SnHfSe2Te2 in #164 by r2SCAN+D3(BJ) -> electronic density of states near the Fermi level (within about 0.2 eV) 0.138 states/eV per atom
MoZr2 in #164, on the lattice of Ta2Mo by BEEF-vdW -> electronic density of states near the Fermi level (within about 0.2 eV) 1.325 states/eV per atom
SnTa in #191 by TPSS -> electronic density of states near the Fermi level (within about 0.2 eV) 0.596 states/eV per atom
Mo5Sc in #65 by vdW-DF-cx -> electronic density of states near the Fermi level (within about 0.2 eV) 0.597 states/eV per atom
SrAgSi in I-4m2 by HSE12s -> electronic density of states near the Fermi level (within about 0.2 eV) 0.592 states/eV per atom
Ta4Mo3 in P6/mmm by rVV10 -> electronic density of states near the Fermi level (within about 0.2 eV) 0.950 states/eV per atom
RuMoHf2 in #123 by LAK -> electronic density of states near the Fermi level (within about 0.2 eV) 1.003 states/eV per atom, Fermi velocity averaged over the Fermi surface 4.500 10⁵ m/s
VWCN in P3m1, +1.6% uniaxial strain along [11-20] by OFR2 -> electronic density of states near the Fermi level (within about 0.2 eV) 0.201 states/eV per atom, Fermi velocity averaged over the Fermi surface 2.733 10⁵ m/s
Sn2AgMgSr in #119, -1.5% uniaxial strain along [001] by AM05 -> electronic density of states near the Fermi level (within about 0.2 eV) 0.217 states/eV per atom, elastic strain energy 1.476 meV per atom, uniaxial stress (tension positive) -1.209 GPa
InLuY2Mg2 in #164, +1.5% biaxial strain in the (0001) plane by PBEsol+SOC -> electronic density of states near the Fermi level (within about 0.2 eV) 0.857 states/eV per atom
InBiO2 in P63/mmc, -2.4% biaxial strain in the (11-20) plane by DFT (PBEsol) -> electronic density of states near the Fermi level (within about 0.2 eV) 0.148 states/eV per atom, ⟨σ∥⟩ (tension positive) -5.270 GPa
VTi3Si4 in #47 by r2SCAN+D3(BJ) -> electronic density of states near the Fermi level (within about 0.2 eV) 0.579 states/eV per atom
Ru2TaSi in #123, on the lattice of WRu2Si by rSCAN -> electronic density of states near the Fermi level (within about 0.2 eV) 0.675 states/eV per atom, Fermi velocity averaged over the Fermi surface 5.049 10⁵ m/s
Ni4LuGe in #216 by DFT (PBEsol) -> electronic density of states near the Fermi level (within about 0.2 eV) 0.833 states/eV per atom, directionally averaged bare plasma frequency 3.164 eV, direction-averaged ρλ 14.39 10⁻¹⁶ Ω m²
Al3Ag2Y in #191 by hybrid DFT (HSE06) -> electronic density of states near the Fermi level (within about 0.2 eV) 0.235 states/eV per atom, Voigt–Reuss–Hill shear modulus 60.86 GPa, Young's modulus E in the Hill approximation 149.6 GPa, single-crystal elastic constant C11 167.0 GPa, single-crystal elastic constant C12 51.55 GPa, single-crystal elastic constant C13 50.37 GPa
purple plague (Al2Au) in #225 by LDA (VWN) -> electronic density of states near the Fermi level (within about 0.2 eV) 0.307 states/eV per atom, Fermi velocity averaged over the Fermi surface 10.90 10⁵ m/s
Sn2Cd3SeTe4 in #107, on the lattice of Pb3Sn2SeTe4 by optB88-vdW (remark: doubtful: a control may not isolate what it is meant to, or may not be quite as described) -> electronic density of states near the Fermi level (within about 0.2 eV) 0.271 states/eV per atom
Ga2Pt3Ba in #191 by OFR2 (remark: doubtful) -> electronic density of states near the Fermi level (within about 0.2 eV) 0.272 states/eV per atom
InAgCdCa in #216 by DFT (PBEsol) -> electronic density of states near the Fermi level (within about 0.2 eV) 0.332 states/eV per atom, Fermi velocity averaged over the Fermi surface 8.969 10⁵ m/s, Voigt–Reuss–Hill shear modulus 18.95 GPa, Young's modulus E in the Hill approximation 51.07 GPa, single-crystal elastic constant C11 66.15 GPa, single-crystal elastic constant C12 50.79 GPa
AlCdB4 in #71 by hybrid DFT (HSE06) -> electronic density of states near the Fermi level (within about 0.2 eV) 0.118 states/eV per atom
Si5CGe4 in #119 by DFT-LDA -> electronic density of states near the Fermi level (within about 0.2 eV) 0.066 states/eV per atom
ZrTi4N4 in #87, -4.5% biaxial strain in the (001) plane, other dimensions held by r2SCAN-L -> electronic density of states near the Fermi level (within about 0.2 eV) 0.491 states/eV per atom
GaInAsSb in #11, on the lattice of InGaPSb by DFT (r2SCAN) -> electronic density of states near the Fermi level (within about 0.2 eV) 0.336 states/eV per atom
Mn2GeSe4 in #65 by DFT (PBEsol) (remark: not the ground state) -> electronic density of states near the Fermi level (within about 0.2 eV) 0.448 states/eV per atom, Voigt–Reuss–Hill shear modulus 32.07 GPa, Young's modulus E in the Hill approximation 80.41 GPa, highest spin magnetic moment among all atomic sites 3.865 μB, Poisson's ratio (Voigt–Reuss–Hill average) 0.254, polycrystalline longitudinal sound velocity 4.052 km/s